DFT results

PET-OMat-S (machine-learned potential) predicts that the (010) surface plane of HfZrSi$_2$ (Pmc2$_1$, No. 26) (film thickness 15.7 Å) has an E$_{surf}$ of 2.14 J/m^2.
r²SCAN predicts that MgHgZn2S4 (Pm) has a density of 4.604 g/cm³, a mean NN distance of 2.372 Å, a mean interatomic distance between mercury and its 4 nearest neighbouring atoms of 2.529 Å and a mean interatomic distance between magnesium and its 4 nearest neighbouring atoms of 2.426 Å.
HSE06@PBE gives the (0001) surface plane of quartz-type germanium dioxide (film thickness 7.6 Å) a calculated minimum direct band gap of 4.607 eV. Measurements on bulk GeO2 (hexagonal, quartz type, P3121) find a band gap of 6.6 eV.
PBE gives arsenic substituting for silicon (6-fold site) in IrNi$_3$Ge$_2$Si$_2$ (Pm, No. 6) (12.5% As doping) a DOS near E$_F$ (about ±0.4 eV) of 0.309 states/eV per atom.
PBEsol gives a neutral Ru vacancy in RuNiAl3 (I4mm) (25-atom cell) a DOS near E$_F$ (about ±0.4 eV) of 0.365 states/eV per atom.
PBEsol predicts that the (010) surface of NiAg2Cu2Al5 (Cm) (8.2 Å film) has a work function φ of 4.70 eV.
PET-OMat-S (machine-learned potential) gives Mo$_3$Co$_3$Sn$_2$Si$_2$ (Pm, No. 6) a cell volume per atom of 15.5 Å³/atom.
r²SCAN gives the (100) surface plane of PtPb$_4$ (P4/nbm, No. 125) (film thickness 6.7 Å) a DOS near E$_F$ (about ±0.2 eV) of 0.304 states/eV per atom.
HSE06 predicts that the (001) surface plane of rock salt thallium iodide (film thickness 10.7 Å) has an electron affinity (EA) of 2.70 eV. As measured, TlI (Cmcm) has an electron affinity of 3 eV (p-type).
PBEsol gives BaSrF$_2$ClI (Pm, No. 6) a formation energy per atom of -3.14 eV/atom.
PBE+D3(BJ) gives GaAlSb$_2$ (Cm, No. 8) a cell volume per atom of 29.1 Å³/atom.
r2SCAN+D3(BJ) predicts that Bi$_3$SbTe$_6$ (Cm, No. 8) has a formation energy per atom of -0.23 eV/atom.